{"formula": "TiN(111)–orthorhombic Hf0.5Zr0.5O2–TiN(111) sandwich structure with its oxygen content raised by 5.6 atoms/nm²", "case": "O atom (bonded to 1 Ti at 1.92 Å and 2 Zr at 2.00 to 2.06 Å; 2.5 Å from the defect's centre; 1.9 Å into the orthorhombic Hf0.5Zr0.5O2 from the electrode's outer plane that the polarization points away from) at interstitial N (1.4 Å outside the electrode's outer plane that the polarization points away from) in a stack", "xc": "LAK ΔSCF on r²SCAN geometries", "remark": "atoms' shifts narrowly missed their lab check; one small model of the interface; the oxide has a head-to-head domain wall; includes a wider rearrangement of the stack; atoms move off their sites; the oxide's binding energies are probably too high", "O 1s core-electron binding energy (CEBE) from the Fermi level, with one-line calibration to experiment [eV]": 530.03}
{"formula": "(110) facet of MgF2", "case": "ligand transfer F* + SiBr4 → Br* + SiFBr3, which hands Br to a top Mg atom (originally bonded to 5 F), A = 1.58 nm² per surface cell", "xc": "rev-vdW-DF2//r²SCAN+rVV10", "remark": "not checked against measurements; the ligand ends on another atom", "ΔE_rxn (separated reactants → separated products) [eV]": 0.00, "desorption energy of the gaseous reaction product [eV]": 0.30}
{"formula": "InAs", "sg": "F-43m", "case": "in shear on (110) along [1-10], other stresses relaxed", "xc": "RPBE", "Cauchy shear stress τ under 21% shear deformation [GPa]": 2.97, "Cauchy shear stress τ under 24.5% shear deformation [GPa]": 3.30, "Cauchy shear stress τ under 28% shear deformation [GPa]": 3.57, "Cauchy shear stress τ under 31.5% shear deformation [GPa]": 3.80, "Cauchy shear stress τ under 35% shear deformation [GPa]": 3.99, "Cauchy shear stress τ under 38.5% shear deformation [GPa]": 4.04}
{"formula": "third activated complex formed as water breaks the Si–N bond of Si(NH2)2F-N(SiH3)2 (a cluster mimicking silicon nitride) with the help of NH3 in an aqueous medium", "case": "3 further explicit waters, etchant at 1 mol/L, associative path; at this point: H transfer", "xc": "ωB97M-V/SMD//B3LYP-D4", "bond order (Wiberg) of the Si–N linkage to the departing fragment": 0.69, "intrinsic atomic orbital (IAO) charge on the Si center [e]": 1.80, "IAO atomic charge on the departing N atom [e]": -1.32}
{"formula": "a-In-Ga-O (cation ratio In:Ga = 1:5)", "case": "O atom (bonded to 3 Ga; 3.29 Å from the defect) at an O vacancy holding one H (charge -1; as H on metal; the missing O was bonded to 3 Ga; nearest metals Ga at 1.8 Å, Ga at 1.8 Å, Ga at 2.0 Å, Ga at 3.3 Å and Ga at 3.6 Å)", "xc": "LAK on r²SCAN geometries", "remark": "such values missed their lab check; a learned potential made the glass; metals trap two of the electrons, and in HSE06 such forms are almost never as stable as charge +1", "oxygen-17 quadrupolar coupling C_Q [MHz]": 3.89}
{"formula": "initially bare anatase TiO2(001), after replacing 5.5 O per nm² by 2 Br each", "case": "1.28 nm² cell", "xc": "r²SCAN+rVV10", "remark": "a rebuilt layer, which a real surface needn't reach; the starting surface has a lower form", "total number of ruptured back bonds in the cell": 3}
{"formula": "amorphous HfOF2", "case": "reaction Hf* + 4 F* + 2 NH3(g) → Hf vacancy + HfF4(NH3)2(g) at a top Hf atom (originally bonded to 6 F), 1.39 nm² cell", "xc": "rev-vdW-DF2//r²SCAN+rVV10", "remark": "not checked against measurements; one site of one small amorphous model", "overall reaction energy per atom removed [eV]": 0.48}
{"formula": "amorphous In-Zn oxide (In:Zn = 5:1)", "case": "In atom (bonded to 5 O at 2.07 to 2.23 Å), defect-free, quenched sample 5", "xc": "r²SCAN with semicore states", "remark": "such values missed their lab check, which had only other elements; a learned potential made the glass", "¹¹⁵In quadrupole coupling C_Q (eQV_zz/h) [MHz]": -166}
{"formula": "S-doped GaP (F-43m, 7.7×10²⁰ cm⁻³, 3.12% of P sites substituted)", "case": "periodic neutral impurities, r2SCAN lattice of the undoped host, spin-orbit coupling neglected", "xc": "r²SCAN", "remark": "not checked against measurements", "energy separation of the L valley from the lowest conduction band minimum in the undoped crystal [eV]": 0.184, "conduction valley shift (E_L − E_c)_doped − (E_L − E_c)_undoped [eV]": 0.035, "energy of the Γ valley above the CBM (undoped) [eV]": 0.486, "dopant-induced change in the offset of the zone-center conduction valley from the band edge [eV]": -0.016}
{"formula": "wurtzite zinc monoxide", "sg": "#186", "case": "C substitutional on O, charge state +4, off-site C (interstitial–vacancy-like), free-carrier scattering neglected, defect concentration 1×10²⁰ cm⁻³, directionally averaged", "xc": "r²SCAN + T-matrix and Boltzmann transport", "remark": "this method missed its lab check on dopants that give free carriers; the defect's scattering is probably a little low; rough, as an atom is too loosely held to be harmonic", "κ_L reduction at 300 K [%]": 72, "additional thermal resistivity at 300 K [m K/kW]": 53}
{"formula": "one adsorbed Mo atom on a (111)-oriented Ag substrate compressed by 1.5% along both in-plane directions", "xc": "r²SCAN+rVV10", "remark": "this method missed its lab check on metal adatoms", "adatom adsorption energy, E_ads = E(slab+atom) − E(slab) − E(atom) [eV]": -1.891}
{"formula": "amorphous Ga-Zn oxide (Ga:Zn = 1:1)", "case": "Ga atom (bonded to 4 O; 3.03 Å from the defect) at an O vacancy holding two H (charge +2; as one H on metal and a hydroxyl; the missing O was bonded to 2 Ga and 1 Zn; nearest metals Zn at 1.7 Å, Ga at 1.8 Å, Ga at 3.0 Å, Ga at 3.1 Å and Ga at 3.6 Å)", "xc": "r²SCAN", "remark": "not checked against measurements; a learned potential made the glass; includes a lasting rearrangement of the glass; without the cell's charged background, about 0.2 eV higher per unit of positive charge; with the core hole its sign may differ", "Ga 1s binding energy shift in the initial-state approximation, relative to the Ga mean in the pristine film [eV]": 0.41, "Ga 1s binding energy shift in the initial-state approximation, relative to the same atom without the defect [eV]": 0.29}
{"formula": "S substituting for Ni at the coincidence interface of Si-terminated NiSi2(111) with O-terminated α-quartz SiO2(0001)", "case": "one solute atom per 0.88 nm², matched at 7:4 surface cells, rotated by 19.1°, SiO2 strained by 2.4% and 2.4%", "xc": "GGA-PBEsol", "remark": "not checked against measurements; an idealized interface, with no sites tried inside the SiO2; the partner has distorted; may depend strongly on the coverage; the solute relaxes over 1 Å off that site", "energy change on moving the solute from a substitutional site in bulk NiSi2 to the most stable segregation site [eV]": -4.00}
{"formula": "α-cristobalite SiO2(101) at a hydroxyl coverage of 4.9 nm⁻² (one OH per silanol Si)", "case": "reaction B-O-H* + ZnEt2 → B-O-ZnEt* + C2H6 (next cycle's ligand exchange; following O-H* + BCl3 → O-BCl2* + HCl and then O-BCl2* + H2O → O-BCl(OH)* + HCl and then O-BCl(OH)* + H2O → O-B(OH)2* + HCl; the grafted B is bonded to one O of the surface), lateral cell size 1.63 nm²", "xc": "transition-state theory on HSE06-D3(BJ)//r²SCAN+rVV10", "remark": "r2SCAN+rVV10 missed its lab check on barriers", "common logarithm of the reaction rate in s⁻¹ per open site under 1 Torr of reactant gas at 100 °C": 0.7, "common logarithm of the reaction rate in s⁻¹ per open site under 1 Torr of reactant gas at 200 °C": 0.5, "common logarithm of the reaction rate in s⁻¹ per open site under 1 Torr of reactant gas at 300 °C": 0.5, "common logarithm of the reaction rate in s⁻¹ per open site under 1 Torr of reactant gas at 400 °C": 0.4, "log10(k/s⁻¹) from the adsorbed state at 100 °C": 4.0, "log10(k/s⁻¹) from the adsorbed state at 200 °C": 5.7}
{"formula": "O vacancy in the interfacial region between an amorphous Al2O3 film and the SnO(001) substrate", "case": "2.7 Å into the SnO from interface 1, total charge 0, reaction: the O vacancy + H2 → 2 H on its cations", "xc": "HSE06+D3(BJ) + transition-state theory with a kT/h prefactor", "remark": "one path at one site in one model; not checked against measurements", "base-10 logarithm of the zero-point-corrected forward rate in s⁻¹ at 125 °C": -0.4, "base-10 logarithm of the zero-point-corrected forward rate in s⁻¹ at 400 °C": 5.3, "decadic logarithm of the ZPVE-corrected rate constant of the reverse reaction in s⁻¹ at 125 °C": 1.6, "decadic logarithm of the ZPVE-corrected rate constant of the reverse reaction in s⁻¹ at 400 °C": 6.5}
{"formula": "Si–Ge bond cleavage in SiH2(GeH3)-GeH3 (a cluster model of SiGe) by HF2⁻ in aqueous solution", "case": "+1 explicit H2O, [etchant] = 1 M, associative route", "xc": "ωB97M-V/SMD//B3LYP-D4", "remark": "this method missed its lab check; with so few waters the separated reactants lie too high, so the etchant seems too reactive", "Gibbs energy change ΔG for forming the prereaction complex from the separated reactants at 25 °C [kJ/mol]": 31.2, "first transition-state free energy referenced to the reactants at infinite separation (silicon–fluorine bond formation, 25 °C) [kJ/mol]": 68.6, "ΔG(INT) vs. separated reactants (adduct, 25 °C) [kJ/mol]": 53.9, "G(TS2) − ΣG(isolated reactants) for Si–Ge bond breaking with 2 H transfers at 25 °C [kJ/mol]": 96.7, "relative Gibbs energy of the post-reaction complex (25 °C, separated reactants as zero) [kJ/mol]": -57.3}
{"formula": "trimolybdenum silicide (Mo3Si)", "sg": "#223", "case": "vacancy-mediated migration of Al, replacing molybdenum, with a molybdenum-site vacancy as its partner", "xc": "r²SCAN", "net atomic charge of Al from Bader analysis, lowest-energy state [e]": 1.66, "magnetic moment of the aluminum atom in the minimum-energy configuration [μB]": 0, "defect-induced volume change upon relaxation, lowest-energy state [Å^3]": -5.6, "d_min(Al-Si) in the lowest-energy configuration [Å]": 2.63, "d_min(Al-Mo) in the lowest-energy configuration [Å]": 2.67}
{"formula": "single free layer of graphene", "case": "one impact of a neutral 50 eV Ar atom, 0° off-normal, 0 K slab, initial line of flight 0.76 and 0.86 Å from two C atoms of the top layer, depth z positive into the slab from the outermost host atom", "xc": "r²SCAN molecular dynamics", "remark": "one trajectory, not a mean", "instantaneous slab kinetic energy (t = 0.8 fs) [eV]": 0.00, "instantaneous slab kinetic energy (t = 5 fs) [eV]": 0.00, "instantaneous slab kinetic energy (t = 9.2 fs) [eV]": 0.05, "instantaneous slab kinetic energy (t = 13.7 fs) [eV]": 1.17, "instantaneous slab kinetic energy (t = 18 fs) [eV]": 6.63, "instantaneous slab kinetic energy (t = 19.3 fs) [eV]": 9.37}
{"formula": "Si(001)-2×1 with all other surface sites capped by H", "case": "band of the scissor of GeH2 bonded to Ge and Si (one mode per cell) at the reacting site after the step Ge2H6(g) → Ge2H5* + H* (at the two atoms of one dimer (bare Si and bare Si)), A_cell = 2.4 nm²", "xc": "rev-vdW-DF2", "remark": "not checked against measurements; the product may have lower forms", "infrared intensity per cell for polarization perpendicular to the surface [km/mol]": 15}
{"formula": "reaction AlH(CH3)2* → AlH(CH3)* + CH3* on Al/Sc-terminated Al3Sc(111) precovered with 2.5 Me-amd per nm²", "case": "2.03 nm² cell, Me-amd: N,N'-dimethylacetamidinate", "xc": "optB88-vdW//rev-vdW-DF2", "remark": "the same calculation in rev-vdW-DF2 missed its lab check on clean surfaces' barriers; the barrier may be too high, as the path starts above the reactants' lowest state; the surface itself rearranges; the layer rearranges into a higher form than its reference, and a lower one may exist; the clean surface's cell may differ in width", "ΔE_a,app (covered − clean), with gas-phase reference states [eV]": 0.21}
{"formula": "monoclinic ZrO2", "sg": "P21/c", "case": "vanadium (V, which isn't a vacancy) on Zr's site, charge +2, spin 1/2, about C1 symmetry, nucleus: O with 1 V at 1.85 Å and 3 Zr at 2.32 to 2.89 Å, 2.42 Å from the atom with the most spin", "xc": "HSE", "remark": "a lower, rearranged state exists", "smallest-magnitude principal value of the ¹⁷O hyperfine tensor [MHz]": -4.39, "intermediate-magnitude principal value of the ¹⁷O hyperfine tensor [MHz]": -5.47, "largest-magnitude principal value of the ¹⁷O hyperfine tensor [MHz]": -61.9, "core spin-polarisation contribution to A_iso(¹⁷O) [MHz]": 16.9}
{"formula": "reduction half-reaction of [VOF4(H2O)]⁻ in aqueous solution, [VOF4(H2O)]⁻ + H⁺ + e⁻ → [VF4(OH)(H2O)]⁻", "xc": "r²SCAN-D4/SMD//B3LYP-D4 with no outer waters", "remark": "the same calculation in ωB97M-V/SMD missed its lab check; the method's mean absolute error on like measurements is 0.26 V", "standard electrode potential relative to the standard hydrogen electrode (SHE) [V]": 0.08}
{"formula": "amorphous InGaZnO4 of low density (4.75 g/cm³)", "case": "Ga atom (neighbours O at 1.78, 1.84, 1.86 and 1.97 Å; nearest metal Ga at 2.94 Å; 3.69 Å from the defect) at an O vacancy with one H 3.6 Å away (charge 0; as H on metal; the missing O was bonded to 1 In, 2 Ga and 1 Zn; the metals nearest to the vacant site are Ga at 1.8 Å, Zn at 2.7 Å, Ga at 3.0 Å, Ga at 3.4 Å and Ga at 3.7 Å)", "xc": "r²SCAN", "remark": "not checked against measurements; a learned potential made the glass; this method's Ga and In couplings were 30 to 70% too small in two measured radicals; the isotropic part lacks core polarization; this form is never the stable one in HSE06", "isotropic ⁶⁹Ga hyperfine interaction A_iso [MHz]": 50.4, "smallest-magnitude principal value of the ⁶⁹Ga hyperfine tensor [MHz]": 47.0, "principal ⁶⁹Ga hyperfine coupling constant of intermediate magnitude [MHz]": 47.1, "gallium-69 principal hyperfine parameter A of largest magnitude [MHz]": 56.9}
{"formula": "VSi2", "sg": "P6222", "case": "C trapped at a vacancy of Si, C next to 5 Si and 5 V", "xc": "r²SCAN", "remark": "not checked against measurements", "E_b of interstitial C to the vacancy (no ZPE, E_b > 0 for attraction) [eV]": 1.74, "ZPE-corrected binding energy of interstitial carbon to the vacancy (positive for attraction) [eV]": 1.80}